According to hybrid DFT (HSE06), an arsenic-for-oxygen substitution (As(O)) in zincite (OZn) (net spin 1 μB at charge +4 and 0 μB at charge +3) (remark: it has rearranged away from the named sites; one charge is never the lowest (negative U); the same atoms are lower as another defect; an unsure charge correction; such values missed their lab check) has a Franck–Condon relaxation energy in charge state +4 after a vertical transition from charge state +3 of 0.87 eV, a SHR in charge state +4, from the geometry of charge state +3 of 35, an effective phonon energy ħΩ in charge state +4, along the +4/+3 configuration coordinate of 21 meV, a Franck–Condon relaxation energy in charge state +3 after a vertical transition from charge state +4 of 0.97 eV, a SHR in charge state +3, from the geometry of charge state +4 of 35 and an effective phonon energy ħΩ in charge state +3, along the +4/+3 configuration coordinate of 24 meV.

According to hybrid DFT (HSE06), Mg on Si's site next to interstitial Li in α-quartz SiO2 (P3221) (net spin 1 μB at charge +2 and 2 μB at charge +1, in a metastable form at charge +1) (remark: it has rearranged away from the named sites; the same atoms are lower as another defect; a lower electronic state was found; from an extrapolated curve; such values missed their lab check) has a Franck–Condon relaxation energy in charge state +2 after a vertical transition from charge state +1 of 1.75 eV.

According to DFT (r2SCAN), a nickel-for-yttrium substitution (Ni(Y)) in cubic O3Y2 (on the Y site with 6 O neighbours at a mean 2.28 Å, net spin 2 μB at charge -1 and 1 μB at charge -2, in a metastable form at charge -2) (remark: from an extrapolated curve; such values missed their lab check) has a Franck–Condon relaxation energy in charge state -2 after a vertical transition from charge state -1 of 1.60 eV.

At the hybrid DFT (HSE06) level, S on C's site next to interstitial H in C (Fd-3m) (net spin 0 μB at charge +1 and 1 μB at charge 0) (remark: such values missed their lab check) shows a Franck–Condon relaxation energy in charge state +1 after a vertical transition from charge state 0 of 0.53 eV, a SHR in charge state +1, from the geometry of charge state 0 of 7.7, an effective phonon energy ħΩ in charge state +1, along the +1/0 configuration coordinate of 69 meV, a Franck–Condon relaxation energy in charge state 0 after a vertical transition from charge state +1 of 0.39 eV, a SHR in charge state 0, from the geometry of charge state +1 of 6.3 and an effective phonon energy ħΩ in charge state 0, along the +1/0 configuration coordinate of 63 meV.

According to DFT (r2SCAN), a tungsten–vacancy defect pair (W(Hf)–V(Hf)) in baddeleyite-type HfO2 (net spin 1 μB at charge +1 and 0 μB at charge 0, in a metastable form at charge 0) (remark: one charge is never the lowest (negative U); from an extrapolated curve; such values missed their lab check) has a Franck–Condon relaxation energy in charge state +1 after a vertical transition from charge state 0 of 1.21 eV and a SHR in charge state +1, from the geometry of charge state 0 of 46.

According to DFT (r2SCAN), a lead-for-magnesium substitution (Pb(Mg)) in rock-salt MgO (net spin 0 μB at charge +2 and 1 μB at charge +1) (remark: such values missed their lab check) has a Franck–Condon relaxation energy in charge state +2 after a vertical transition from charge state +1 of 1.30 eV, a SHR in charge state +2, from the geometry of charge state +1 of 16, an effective phonon energy ħΩ in charge state +2, along the +2/+1 configuration coordinate of 78 meV, a Franck–Condon relaxation energy in charge state +1 after a vertical transition from charge state +2 of 1.41 eV, a SHR in charge state +1, from the geometry of charge state +2 of 17 and an effective phonon energy ħΩ in charge state +1, along the +2/+1 configuration coordinate of 79 meV.

According to DD-r2SCAN, a phosphorus–phosphorus defect pair (P(Si)–P(Si)) in β-N4Si3 (P63/m, no. 176) (net spin 1 μB at charge +1 and 0 μB at charge 0, in a metastable form at charge 0) (remark: one charge is never the lowest (negative U); such values missed their lab check) has a Franck–Condon relaxation energy in charge state +1 after a vertical transition from charge state 0 of 1.51 eV, a SHR in charge state +1, from the geometry of charge state 0 of 31, an effective phonon energy ħΩ in charge state +1, along the +1/0 configuration coordinate of 44 meV, a Franck–Condon relaxation energy in charge state 0 after a vertical transition from charge state +1 of 1.47 eV, a SHR in charge state 0, from the geometry of charge state +1 of 31 and an effective phonon energy ħΩ in charge state 0, along the +1/0 configuration coordinate of 43 meV.

According to DFT (r2SCAN), a tungsten vacancy (V(W)) in 2H-Se2W (net spin 2 μB at charge 0 and 3 μB at charge -1, in a metastable form at charge 0) (remark: the spin is unsure; such values missed their lab check) has a Franck–Condon relaxation energy in charge state 0 after a vertical transition from charge state -1 of 0.07 eV, a SHR in charge state 0, from the geometry of charge state -1 of 7.9, an effective phonon energy ħΩ in charge state 0, along the 0/-1 configuration coordinate of 9 meV, a Franck–Condon relaxation energy in charge state -1 after a vertical transition from charge state 0 of 0.06 eV, a SHR in charge state -1, from the geometry of charge state 0 of 7.0 and an effective phonon energy ħΩ in charge state -1, along the 0/-1 configuration coordinate of 9 meV.

According to DD-r2SCAN, a gold–bismuth defect pair (Au(Si)–Bi(Si)) in diamond cubic Si (net spin 3 μB at charge +1 and 2 μB at charge 0, in a metastable form at charge 0) (remark: the spin is unsure; such values missed their lab check) has a Franck–Condon relaxation energy in charge state +1 after a vertical transition from charge state 0 of 0.09 eV, a SHR in charge state +1, from the geometry of charge state 0 of 6.5, an effective phonon energy ħΩ in charge state +1, along the +1/0 configuration coordinate of 14 meV, a Franck–Condon relaxation energy in charge state 0 after a vertical transition from charge state +1 of 0.09 eV, a SHR in charge state 0, from the geometry of charge state +1 of 6.5 and an effective phonon energy ħΩ in charge state 0, along the +1/0 configuration coordinate of 14 meV.

According to hybrid DFT (HSE06), a nitrogen–oxygen defect pair (N(C)–O(C)) in 4H-CSi (on the hexagonal site of C and the quasi-cubic site of C, net spin 1 μB at charge 0 and 0 μB at charge -1, in a metastable form at charge -1) (remark: one charge is never the lowest (negative U); such values missed their lab check) has a Franck–Condon relaxation energy in charge state 0 after a vertical transition from charge state -1 of 0.89 eV, a SHR in charge state 0, from the geometry of charge state -1 of 24, an effective phonon energy ħΩ in charge state 0, along the 0/-1 configuration coordinate of 34 meV, a Franck–Condon relaxation energy in charge state -1 after a vertical transition from charge state 0 of 0.47 eV, a SHR in charge state -1, from the geometry of charge state 0 of 13 and an effective phonon energy ħΩ in charge state -1, along the 0/-1 configuration coordinate of 31 meV.

At the hybrid DFT (HSE06) level, a copper-for-aluminum substitution (Cu(Al)) in α-Al2O3 (R-3c, no. 167) (net spin 2 μB at charge 0 and 1 μB at charge -1) (remark: such values missed their lab check) shows a Franck–Condon relaxation energy in charge state 0 after a vertical transition from charge state -1 of 1.11 eV, a SHR in charge state 0, from the geometry of charge state -1 of 16, an effective phonon energy ħΩ in charge state 0, along the 0/-1 configuration coordinate of 57 meV, a Franck–Condon relaxation energy in charge state -1 after a vertical transition from charge state 0 of 1.19 eV, a SHR in charge state -1, from the geometry of charge state 0 of 18 and an effective phonon energy ħΩ in charge state -1, along the 0/-1 configuration coordinate of 56 meV.

According to DFT (r2SCAN), a vanadium-for-aluminum substitution in rhombohedral AlLaO3 (net spin 1 μB at charge +1 and 2 μB at charge 0) (remark: such values missed their lab check) has a Franck–Condon relaxation energy in charge state +1 after a vertical transition from charge state 0 of 0.89 eV, a SHR in charge state +1, from the geometry of charge state 0 of 24, an effective phonon energy ħΩ in charge state +1, along the +1/0 configuration coordinate of 29 meV, a Franck–Condon relaxation energy in charge state 0 after a vertical transition from charge state +1 of 0.93 eV, a SHR in charge state 0, from the geometry of charge state +1 of 24 and an effective phonon energy ħΩ in charge state 0, along the +1/0 configuration coordinate of 30 meV.